First-principles data

With r2SCAN, we obtain for ordered MgBe2Ga0.5Al1.5N4 (space group P-3m1, No. 164) a G of 140 GPa and a tensile modulus of 340 GPa.
Calculations on LuIn3O6 (space group R32, No. 155) with r2SCAN yield a G of 69 GPa and a tensile modulus of 182 GPa.
With r2SCAN, we obtain for CaMgPt6 (space group Fm-3m, No. 225) a G of 71 GPa and a tensile modulus of 189 GPa.
Calculations on Li2Al2GeTe6 (space group I-42d, No. 122) with r²SCAN+rVV10 yield a G of 12 GPa and a tensile modulus of 33 GPa.
Calculations on Ni7FeGe8Te8O48 (space group P-3, No. 147) with r²SCAN+U yield a G of 80 GPa and a tensile modulus of 205 GPa.
Calculations on Hf9C6As4 (space group P-3m1, No. 164) with r2SCAN yield a G of 114 GPa and a tensile modulus of 284 GPa.
Calculations on LiZr2Zn3 (space group P4_332, No. 212) with r2SCAN yield a G of 55 GPa and a tensile modulus of 138 GPa.
Calculations on CeRu2P2 (space group I4/mmm, No. 139) with r2SCAN yield a G of 102 GPa and a tensile modulus of 245 GPa.
Calculations on In7Re(BO3)8 (space group P-1, No. 2) with r2SCAN yield a G of 75 GPa and a tensile modulus of 197 GPa.
With r2SCAN, we obtain for Ti4Ir2Au2Zn (space group I4/mmm, No. 139) a G of 62 GPa and a tensile modulus of 165 GPa.
With r²SCAN+rVV10, we obtain for GaTe (space group R3m, No. 160) a G of 17 GPa and a tensile modulus of 42 GPa.
With PBEsol, we obtain for Ba3TiO5 (space group I4/mcm) a G of 38 GPa and a tensile modulus of 98 GPa.